First-principles data

SCAN+rVV10 gives SrPbCr2O8 (I-4m2) a computed bandgap of 2.51 eV.
r²SCAN predicts that ScPd2Cd (Fm-3m, #225) has an average DOS within approximately ±0.2 eV of the Fermi level of 0.540 states/eV per atom and an average Fermi velocity of 6.730 10⁵ m/s.
r²SCAN gives CsNbS3 (Amm2) (remark: doubtful: it relaxed to a cell whose proportions differ from the given one's by over 8%) an E_form of -1.29 eV atom⁻¹.
HSE predicts that Na2BaSrB2O6 (Cm) (+2% biaxial strain in the (100) plane, other dimensions held) has a computed smallest direct gap of 5.256 eV, an energy relative to the unstrained structure of 4.905 meV atom⁻¹ and a direction-averaged in-plane stress σip (positive for tension) of 3.078 GPa.
r²SCAN gives TiTaNbCo (F-43m, #216) (at the lattice parameters of TiTaMoCo) an incompressibility of 183 GPa.
r²SCAN predicts that Rb2SbSeCl5 (I4mm, #107) has a reflectivity at 589 nm of 10.12 %, a real refractive index (589 nm) of 1.929, a k at 589 nm of 0.070, a real refractive index (193 nm) of 2.123 and a k at 193 nm of 1.039.
HSE predicts that Sn2Ge3 (R3m, #160) has a computed bandgap of 0.00 eV.
GGA-PBEsol gives Sc2MnTeO8 (Cmmm, #65) (without spin polarization) (remark: doubtful: two programs disagree under PBEsol) a reflectivity at 589 nm of 35.95 %, a real refractive index (589 nm) of 2.895, a k at 589 nm of 1.706 and a real refractive index (193 nm) of 1.919.
GGA-PBEsol predicts that Hf4VC2N3 (I4mm, #107) (remark: without LO-TO splitting) has a highest optical phonon frequency at Γ of 771 cm-1.
GGA-PBEsol predicts that AlBSb2 (R3m) (+0.75% biaxial strain in the (10-10) plane) has a V/N of 23.6 Å³/atom.
GGA-PBEsol gives SrEu4Ag5 (P4/mmm, #123) (at the lattice parameters of SrCa4Ag5) a mean nearest-neighbour distance of 3.172 Å and an average nearest-neighbor distance at the 14-coordinate Eu site of 3.385 Å.
LDA gives LaSH (P-6m2, #187) an effective mass of electrons of 0.36 mₑ.
B1WC gives TiSiO4 (P21) (on the lattice of SiGeO4) a computed bandgap of 5.32 eV.
r²SCAN gives TiNb3CN3 (P3m1, #156) (uniaxial [11-20] strain of -1.2%) a cell parameter a of 3.044 Å, a unit-cell edge length c of 10.72 Å, a volumetric mass density of 7.393 g cm⁻³, a mean nearest-neighbour distance of 2.174 Å, a minimum first-shell coordination distance d_min of Nb of 2.175 Å and a longest Nb–X distance (X = first-shell neighbor) of 2.299 Å.
Experimentally, S (native sulfur, Fddd) has a band gap of 2.6 eV (approximate). r²SCAN0 gives S (sulfur) (P3221, #154) a computed bandgap of 4.22 eV.
r²SCAN predicts that NiCu10Al3 (P3m1, #156) (under an applied pressure of 16 GPa) has a computed bandgap of 0.00 eV.